Ag5S2Cl (No. 12) was studied in r2SCAN, where its volume equals 20 A^3/atom.